DFT results

Compound; Space group; Case; observed; Theory; Remark; Result
Ca2MgAsSb; Cmc21; (100) surface, 6.6 Å film; -; PBEsol; -; ionization potential 3.90 eV
LaCoNiAs2; Cmme; P substituting for As (4-fold site), 1 in 12; -; r2SCAN; -; "lattice constant a 5.948 Å; lattice constant b 5.957 Å; lattice constant c 9.387 Å; mean distance from the doped site to its 4 nearest neighbours 2.269 Å; change in volume per atom -0.775 %"
Mg₂Ba₃As₄(010) slab; C2/m; d_slab = 9.1 Å; -; HSEsol; -; computed smallest direct gap 0.761 eV
Au7Zn; Fm-3m; Ag substituting for Zn, 1 in 4; -; SCAN+rVV10; doubtful: it includes the strain energy of another functional's geometry; substitution energy 0.27 eV
beta-MoGe2; I4/mmm; -; -; LDA; doubtful: it includes the strain energy of another functional's geometry; energy of formation -0.24 eV per atom
IrNaRbF₆; P312; neutral Li interstitial, 27-atom simulation cell, with respect to the elemental phases; -; r2SCAN; doubtful; defect formation energy -3.48 eV
Mg2Ga; P-62m; (10-10) surface, 20.1 Å film; -; LDA; -; work function 4.00 eV
Ga₃ZnAu₄Ba₂; C222; Al incorporated on the Ga sublattice (4-fold site), 1 out of 9; -; r2SCAN; -; substitution energy -0.02 eV
TeS; P2₁2₁2₁; -; -; HSE06+D3(BJ); -; "computed widest gap near the Fermi level 1.516 eV; computed gap between filled and empty levels 1.516 eV"
Sn₆In₅; C2/m; -; -; r2SCAN; -; volume 27.9 Å³ per atom
GaInN₂; Pc; C incorporated on the N sublattice (site 3 of 4), 1 out of 16; -; PBEsol; -; substitution energy 3.28 eV
AlGa₃B₃N₇; R3m; -; -; PBEsol; -; bulk modulus 236 GPa
Ca₄S₃(112̄0) slab; R3̄m; d_slab = 9.9 Å; -; LDA; -; density of states within about 0.2 eV of the Fermi level 0.348 states/eV per atom
Al4InGa3N8; Cm; -; -; SevenNet-l3i5+D3(BJ) (machine-learned potential); -; energy of mixing from AlGaN2 and AlInN2 in the P3m1 structure 9.047 meV/atom
HfCu4Al; F-43m; Ni substituting for Cu, 1 in 16; -; LDA; -; density of states within about 0.4 eV of the Fermi level 0.410 states/eV per atom
MgIn2Se4; I-42m; (101) surface, 20.7 Å film; -; r2SCAN; -; ionization potential 6.17 eV
ScYK₂Te₈; P422; -; -; WC; doubtful: it includes the strain energy of another functional's geometry; energy of formation -0.87 eV per atom
LiGdO2; Pnma; -; -; rigid-ion Morse (force field); -; volume 12.8 Å³ per atom
Zn₃Sr; C2/m; -; -; r2SCAN; -; density of states within about 0.4 eV of the Fermi level 0.452 states/eV per atom
Hf₂GeSb; P6₃/mmc; neutral Ge on the Hf site, cell size N_atoms = 32; -; optB88-vdW; -; density of states within about 0.4 eV of the Fermi level 0.451 states/eV per atom
Ti₄MgO₈; I4̄m2; neutral Mg on the Ti site, 26-atom simulation cell, with respect to the elemental phases; -; SevenNet-l3i5 (machine-learned potential); -; defect formation energy 0.26 eV
VO2; Cmcm; (010) surface, 10.4 Å film; bulk VO2 (monoclinic, P21/c): optical gap 0.62 eV (semiconducting phase, just below the 340 K transition, optical measurements); r2SCAN; doubtful: the gap is so narrow that the bands may be crossed or inverted; computed band gap 0.09 eV
SnWS₃Se(110) slab; Imm2; d_slab = 5.1 Å; -; LDA; doubtful; density of states within about 0.2 eV of the Fermi level 0.391 states/eV per atom
AuUCsTe₃(110) slab; Cmcm; d_slab = 12.5 Å; -; PBEsol; -; ionization potential 4.07 eV